Compound  Space group  System  Theory  Remark  Result
Ir monomer on Cu(110)  -  -  transition-state theory on r2SCAN+rVV10  this method missed its lab check on barriers; the adatom is metastable, as it's lower once it enters or rearranges the surface  rate per path of hopping in the easiest direction (25 °C) 2600 s⁻¹; rate per path of hopping in the easiest direction (100 °C) 160000 s⁻¹; rate per path of hopping in the easiest direction (250 °C) 1.8e+07 s⁻¹; rate per path of hopping in the easiest direction (400 °C) 2.4e+08 s⁻¹
the third intermediate in the aqueous cleavage of the Si-O bond of Si(OH)F2-OSi(OH)3 (a cluster model of SiO2) by HF2⁻ with NH4⁺  -  3 further explicit waters, etchant at 1 mol/L, its parts already together, associative path; at this point: adduct  B3LYP-D4/C-PCM  -  Si-O distance (bond to the leaving group) 1.973 Å
dissociative electron attachment to gas-phase BCl(OH)2 yielding B(OH)2⁻ + Cl  -  -  ωB97M-V//ωB97X-D3(BJ)  not checked against measurements  thermochemical threshold energy at 0 K 4.73 eV
aqueous cleavage of the Sn-O bond of Sn(CH3)(OH)2-OSn(OH)2CH3 (a cluster model of a tin-oxo resist) by H2PO4⁻  -  3 extra explicit H2O, [etchant] = 1 M, incoming ligand coordinates to the metal first  ωB97M-V/C-PCM//B3LYP-D4  this method missed its lab check; the metal has fewer neighbors than in many solids, so may react far more easily than its film; the metal may hold too few waters; ωB97M-V's barriers on metals are below measured ones; forms with a further bridge, which can be much lower, were left out  Gibbs energy barrier at 25 °C (largest rise from the reactants or any minimum reached first) 41.6 kJ/mol; log10 of the Eyring rate per bond in s⁻¹ (25 °C, 1 mol/L of etchant) 5.5
IGZO  P2/m  interstitial H neighboring the O self-interstitial, cation-ordered cell, M = 1 μB at charge +2, M = 0 μB at charge +1, metastable structure in charge state +1  DD-r2SCAN  the pair isn't bound at some charges  mass-weighted displacement ΔQ between the charge states (+2/+1) 4.09 amu^½ Å; largest displacement of an atom between the charge states (+2/+1) 1.07 Å
single Mo adatom on Ta(110) with W in a quarter of its top layer  -  -  transition-state theory on RPBE with r2SCAN+rVV10's prefactor  not checked against measurements; the added element's arrangement is assumed  rate per path of hopping in the easiest direction (25 °C) 6.1e-08 s⁻¹; rate per path of hopping in the easiest direction (100 °C) 0.00057 s⁻¹; rate per path of hopping in the easiest direction (250 °C) 19 s⁻¹; rate per path of hopping in the easiest direction (400 °C) 6000 s⁻¹
nitrogen replacing one host atom in the outermost plane of the rhodium (111) surface  -  relaxed N position: off-site  r2SCAN+rVV10 on rescaled rev-vdW-DF2 geometries  the same calculation in rev-vdW-DF2 missed its lab check on pure metals; the slab may have a lower magnetic state; metastable, as the impurity lies lower away from the site  substitution energy (N taken from gaseous NH3 minus 3/2 H2, Rh returned to solid Rh) 2.26 eV; segregation energy (from the like site 4.3 Å deep, negative if this site is favored) -1.64 eV
Ga-Zn-O in the amorphous phase (Ga:Zn at. ratio 1:2)  -  O atom (neighbours Ga at 1.85 Å (which has 4 O), Ga at 1.90 Å (3 O), Zn at 1.94 Å (5 O); 3.06 Å from the defect) at an O vacancy (charge +1; the missing O was bonded to 1 Ga and 3 Zn; nearest metals Ga at 2.0 Å, Zn at 2.2 Å, Zn at 2.3 Å, Zn at 2.7 Å and Zn at 3.3 Å)  r²SCAN  not checked against measurements; a learned potential made the glass; this form is never the stable one in HSE06  isotropic ¹⁷O hyperfine coupling -62.2 MHz; principal ¹⁷O hyperfine value (smallest in size) -52.8 MHz; principal ¹⁷O hyperfine value (middle in size) -52.9 MHz; principal ¹⁷O hyperfine value (largest in size) -80.9 MHz
monoclinic HfO2  P21/c  Cr on Hf's site, charge -2, spin 2, about C1 symmetry, nucleus: O with 2 Hf at 1.97 to 2.08 Å and 1 Cr at 1.98 Å, 1.98 Å from the atom with the most spin  HSE  -  isotropic ¹⁷O hyperfine coupling a 0.58 MHz; axial ¹⁷O hyperfine coupling b (A∥ = a + 2b) 0.64 MHz; quadrupole coupling eQVzz/h of ¹⁷O 0.94 MHz; field-gradient asymmetry η 0.87; net spin on the atom (in its Voronoi cell) 0.042 electrons; net s spin on the atom (in its PAW sphere) -0.001 electrons
silicon  -  interstitial Zr, charge +1, spin 3/2, about Td symmetry, nucleus: Si with 4 Si at 2.32 to 2.47 Å and 1 Zr at 2.53 Å, 2.53 Å from the atom with the most spin, mean of 4 alike  r2SCAN on HSE06 geometries  -  net spin on the atom (in its Voronoi cell) 0.067 electrons
Ti2PbC MAX phase  -  -  GGA-PBEsol  not checked against measurements  Fermi surface area summed over both spins 24.0 Å⁻²; mean Fermi velocity 4.98 ×10⁵ m/s; density of states at the Fermi level 0.532 states/(eV atom)
bare RuAl(110)  -  C atom (bonded to 2 H and 2 C; one of 2 alike) of intact adsorbed BuSH, coverage 1.00 per nm²  r2SCAN ΔSCF on r2SCAN+rVV10 geometries  not checked against measurements; at best metastable, as a reacted form is lower; the hole is probably overscreened in this small cell; a charge-transfer final state, so the main line may lie higher  core-level C 1s binding-energy shift (relative to C bonded to 2 H and 2 C in gaseous BuSH, 1.52 and 1.53 Å from its heavy neighbours, after adding the adsorbate-free surface's work function) -0.51 eV; final-state (screening) part of the C 1s shift (relative to C bonded to 2 H and 2 C in gaseous BuSH, 1.52 and 1.53 Å from its heavy neighbours, after adding the adsorbate-free surface's work function) -1.65 eV
interstitial chlorine in amorphous gallium zinc oxide (Ga:Zn = 1:1)  -  at a site where it is a chloride anion at net charge -1, Cl bound to Zn neighbors at 2.19 and 2.84 Å, electron chemical potential at the CBM, μ_Cl = ½μ(Cl2)  DD-PBE0  a learned potential made the glass; not checked against measurements; one site in one model; includes a lasting rearrangement of the glass  formation energy (charge -1) -2.52 eV
wurtzite AlN doped with 25% Sc on the cation sites  -  ε = +1% (biaxial), (0001) film, Al36Sc12N48 SQS supercell, collective wurtzite-to-wurtzite inversion via the layered-hexagonal geometry  r²SCAN  not checked against measurements  switching barrier 225.4 meV per formula unit; energy of the reversed state relative to the start, with the dopants left in place 3.9 meV per formula unit
MeNHNH2 adsorbed on α-cristobalite SiO2(101) with 4.9 single silanols per nm²  -  associative (non-dissociative) adsorption at 0.61 nm⁻²  r2SCAN+rVV10  this method missed its lab check  adsorption energy (negative if bound) -1.01 eV
layer-doped Pca21 HfO2 (La cation fraction 6.25%, adjacent cation planes parallel to the ab plane filled in succession, charge compensated by vacancies on 1.56% of the O sublattice)  -  Pbcm-mediated uniform switching, O displaced through the metal planes, Hf30La2O63 supercell, no external stress  LDA  the same calculation in r2SCAN+rVV10 missed its lab check; real films switch at far lower fields  intrinsic coercive field from the path's steepest slope (forward) 17.1 MV/cm; intrinsic coercive field from the path's steepest slope (backward) 17.1 MV/cm
vanadium nitride  P-6m2  Co at the vanadium position  PBEsol on r2SCAN geometries  not checked against measurements  solution energy (against bulk Co and bulk V) 3.48 eV
a free-standing (-101) film of 8 cation layers cut from monoclinic (P21/c) Hf0.5Zr0.5O2  -  Hf and Zr in alternate planes, at +3% biaxial strain, bare  r2SCAN on r2SCAN+rVV10 geometries  not checked against measurements  surface energy (mean of both faces, relative to the equally strained crystal) 1.37 J/m2; energy relative to the bulk monoclinic (P21/c) phase without strain 463.4 meV per cation; energy of the equally strained crystal that it was cut from relative to the bulk monoclinic (P21/c) phase without strain 65.9 meV per cation; magnitude of the difference between its faces' vacuum levels 0.00 eV
ScIrGe  Pnma  relaxed using the r2SCAN functional, b the shortest axis and c the longest  r2SCAN + spin-orbit coupling  -  mean Fermi velocity 2.82 ×10⁵ m/s
an isolated pair of neutral Ar and Te atoms  -  lowest electronic state found, relative to the separate atoms  scalar-relativistic MP2  not checked against measurements  interaction energy (1.5 Å apart) 25.00 eV; interaction energy (1.6 Å apart) 16.88 eV; interaction energy (1.8 Å apart) 7.829 eV; interaction energy (2 Å apart) 3.841 eV; interaction energy (2.2 Å apart) 2.143 eV; interaction energy (2.4 Å apart) 1.474 eV
zinc-blende GaAs  F-43m  B on Ga's site next to O on As's site, in its lowest form at each charge  r²SCAN  -  transition level above valence band (+1/-1) 0.42 eV; pressure coefficient of the transition level's height above the valence band (+1/-1) -61 meV/GPa; pressure coefficient of the transition level's depth below the conduction band (+1/-1) 171 meV/GPa
reaction cyclo[C(CH2CH3)CH2CH2CHCH]* → EtCpH* + H* on Al/Ni-terminated NiAl(110)  -  EtCpH: 1-ethylcyclopentadiene  harmonic transition-state theory on r2SCAN+rVV10//rev-vdW-DF2  the same calculation in rev-vdW-DF2 missed its lab check on barriers  log10 of the forward rate constant in s⁻¹ (200 °C) 8.5; log10 of the forward rate constant in s⁻¹ (300 °C) 9.5; log10 of the forward rate constant in s⁻¹ (400 °C) 10.1; log10 of the backward rate constant in s⁻¹ (300 °C, per site at unit coverages) 6.5
bare α-Al2O3(0001)  -  F atom (bonded to Al of the surface; one of 3 alike) of reacted NF3 (split into NO (with O from the slab, with no bond to the surface) and 3 × F (on Al)), coverage 0.73 per nm²  PBEsol ΔSCF on r2SCAN+rVV10 geometries  its lab check passed, but had no case like this; other products may be lower  core-level F 1s binding energy (from the vacuum level of the adsorbate-free surface, calibrated to one measured line) 689.39 eV
[Hf(HPO4)(H2PO4)(OH)(H2O)3](aq)  -  pentagonal bipyramidal, singlet, ligand bound by 3 phosphoryl O, protonated at phosphoryl O ×3; ligand, in any protonation state: phosphate  ωB97M-V/SMD//B3LYP-D4 with 12 explicit outer waters  -  total intrinsic atomic orbital charge on the outer waters 0.23 e
cuprous oxide  Pn-3m  Ti at the Cu position, each chemical potential set to the energy per atom of the pure element  r2SCAN with HSE06 band edges  not checked against measurements  formation energy with Fermi level in mid gap -1.28 eV; most stable charge with Fermi level in mid gap 1 e
the reaction H2* → 2 H* on Ni-terminated δ-Ni2Si(100) (axes b < a < c)  -  -  harmonic transition-state theory on optB88-vdW//rev-vdW-DF2  the same calculation in rev-vdW-DF2 missed its lab check on barriers  log10 of the forward rate constant in s⁻¹ (200 °C) 8.9; log10 of the forward rate constant in s⁻¹ (300 °C) 9.6; log10 of the forward rate constant in s⁻¹ (400 °C) 10.2; log10 of the backward rate constant in s⁻¹ (300 °C, per site at unit coverages) 10.2; log10 of the reaction probability per collision from the gas (300 °C) -0.9
inward diffusion of N at the stepped Mo(321) surface  -  1.8 N atoms/nm², from its most stable site on the surface to that up to 2.15 Å deep  BEEF-vdW on rescaled rev-vdW-DF2 geometries  -  overall barrier (without zero-point energy) 2.44 eV
amorphous In-Ga-Zn oxide (In:Ga:Zn = 1:2:1)  -  O atom (bonded to 2 In and 1 Ga; 2.78 Å from the defect) at an O vacancy holding one H (charge +1; as H on metal; the missing O was bonded to 1 In, 2 Ga and 1 Zn; nearest metals Ga at 1.8 Å, In at 2.0 Å, Ga at 2.5 Å, Zn at 2.6 Å and Ga at 3.7 Å)  HSE06 on r2SCAN geometries  such values missed their lab check; a learned potential made the glass  quadrupole coupling C_Q of ¹⁷O 5.04 MHz
N-doped amorphous In-Ga-O (one N_O, In:Ga = 1:5)  -  O site, d(Ga–O) = 1.80, 1.85, 1.95 Å in the defect-free cell  r²SCAN  a learned potential made the glass; not checked against measurements, and a related check on crystals missed; a single hole may be bound too weakly; one site in one model  effective correlation energy U 1.25 eV
(0001) surface of β-Si3N4 terminated by NH2 (6.0 nm⁻²) and NH (6.0 nm⁻²)  -  etch step (*N)2(*NH)Ge(NH2) + HF(g) + H2O(g) → (*N)2(*NH)GeF + H2O(g) + NH3(g) (HF replacing NH2, with H2O as the proton's relay; Ge in place of the reacting Si atom), computational cell spanning 1.50 nm² in the surface plane  transition-state theory on HSE06-D3(BJ)//r2SCAN+rVV10  r2SCAN+rVV10 missed its lab check on barriers  log10 of the rate constant of crossing the barrier in s⁻¹ (from the adsorbed state, 25 °C) -3.5; log10 of the rate constant of crossing the barrier in s⁻¹ (from the adsorbed state, 250 °C) 3.2; log10 of the rate constant of crossing the barrier in s⁻¹ (from the adsorbed state, 600 °C) 6.8
[Fe(C10H12N2O8)(H2O)]- in aqueous media  -  pentagonal bipyramidal, sextet, ligand bound by 2 amine N and 4 carboxyl O; ligand, in any protonation state: ethylenediaminetetraacetate  ωB97M-V/SMD//B3LYP-D4 with no outer waters  a ligand is largely a radical, so the oxidation state is only formal  lowest Wiberg bond order from Fe to the ligand's carboxyl O 0.24; highest Wiberg bond order from Fe to the ligand's carboxyl O 0.31; Wiberg bond order from Fe to the ligand's amine N 0.22; Wiberg bond order from Fe to water 0.16
Si28B6P4O75 glass (a borophosphosilicate with Si, B and P in the atomic proportions 14:3:2)  -  reaction B-O + NH3 → B-NH2 + H-O of one molecule with one B-O bond, at a representative 1.35 Å B–O bond, attacked B coordinated by 3 O, leaving O by 1 B and 1 Si, B–O–Si angle 149°  PBE0-D3(BJ) on r2SCAN+rVV10 geometries  barely checked against measurements; the glass is a bond-switching model; other bonds change too; probably about 0.2 eV too low, to judge by coupled cluster on molecules; includes the molecule's move from another atom, where it may react more easily  activation barrier (from the molecule's lowest state beside the bond) 1.79 eV